Computed values

DFT (r2SCAN) predicts that Na₅GdO₄ in Pmmn has a volume per atom of 16.2 Å³ per atom.
rev-vdW-DF2 predicts that K₂CuRhCl₆ in R-3 has a volume per atom of 22.3 Å³ per atom.
DFT (r2SCAN) gives ThZnPN in P4/nmm a volume per atom of 18.0 Å³ per atom.
DFT (r2SCAN) gives hexagonal Nb₅Ge₃ a volume per atom of 16.9 Å³ per atom.